DFT results

one copper adatom on a 1×1 commensurate titanium overlayer two atomic layers thick on Ta(110) by DFT-PBEsol (remark: the same calculation in r2SCAN+rVV10 missed its lab check on metal adatoms; the added element's arrangement is assumed) => adsorption energy relative to the free atom (negative = bound) -3.913 eV
adsorbed Ni monomer on Ru(0001) with a complete H adlayer occupying the threefold fcc sites by r2SCAN+rVV10 (remark: this method missed its lab check on metal adatoms) => adsorption energy relative to the free atom (negative = bound) -3.277 eV
individual Cu adatom on Co(0001) at +1.5% (tensile) in-plane biaxial strain by r2SCAN+rVV10 (remark: this method missed its lab check on metal adatoms) => adsorption energy relative to the free atom (negative = bound) -3.364 eV
single Cu adatom on 0.25 ML N/Cu(100) by r2SCAN+rVV10 (remark: this method missed its lab check on metal adatoms; the added element's arrangement is assumed) => adsorption energy relative to the free atom (negative = bound) -3.102 eV
isolated As adatom on the bare InAs(110) surface by DFT-PBEsol (remark: not checked against measurements) => adsorption energy relative to the free atom (negative = bound) -2.212 eV
single Mo adatom on one pseudomorphic layer of Pt grown on Ir(111) by r2SCAN+rVV10 (remark: this method missed its lab check on metal adatoms; functionals disagree on its spin; the added element's arrangement is assumed) => adsorption energy relative to the free atom (negative = bound) -3.496 eV
lone W adatom on W(110) strained biaxially by +3% by RPBE (remark: the same calculation in r2SCAN+rVV10 missed its lab check on metal adatoms) => adsorption energy relative to the free atom (negative = bound) -6.669 eV
single adsorbed hydrogen atom on bare (0001)-oriented theta-TaN terminated by its tantalum plane by r2SCAN+rVV10 (remark: not checked against measurements; the program warned about an electronic state; the slab's magnetism may be an artefact) => adsorption energy relative to the free atom (negative = bound) -3.803 eV
single W adatom on one pseudomorphic layer of Ru grown on Rh(111) by DFT-PBEsol (remark: the same calculation in r2SCAN+rVV10 missed its lab check on metal adatoms; the added element's arrangement is assumed) => adsorption energy relative to the free atom (negative = bound) -8.047 eV
single Ru adatom on the Mo(110) surface whose outermost layer is one-quarter Cu by r2SCAN+rVV10 (remark: this method missed its lab check on metal adatoms; the added element's arrangement is assumed) => adsorption energy relative to the free atom (negative = bound) -6.021 eV
individual Si atom on the (0001) surface of Ti by DFT-PBEsol (remark: not checked against measurements; the program warned about an electronic state) => adsorption energy relative to the free atom (negative = bound) -5.483 eV
Pd(111) with a single Pd adatom by RPBE (remark: the same calculation in r2SCAN+rVV10 missed its lab check on metal adatoms; the slab's magnetism may be an artefact) => adsorption energy relative to the free atom (negative = bound) -2.254 eV
single Co adatom on one pseudomorphic layer of Ag grown on Pt(111) by r2SCAN+rVV10 (remark: this method missed its lab check on metal adatoms; the slab's magnetism may be an artefact; the added element's arrangement is assumed) => adsorption energy relative to the free atom (negative = bound) -2.815 eV
a single Al adatom on Au(111) by RPBE (remark: the same calculation in r2SCAN+rVV10 missed its lab check on metal adatoms) => adsorption energy relative to the free atom (negative = bound) -2.884 eV
a single Cl adatom on bare AlN(10-10) by HSE06+D3(BJ)//r2SCAN+rVV10 (remark: not checked against measurements) => adsorption energy relative to the free atom (negative = bound) -3.181 eV
single gold adatom on bare TiN(111) ending in Ti by RPBE (remark: the same calculation in r2SCAN+rVV10 missed its lab check on metal adatoms; the program warned about an electronic state; the slab's magnetism may be an artefact) => adsorption energy relative to the free atom (negative = bound) -3.587 eV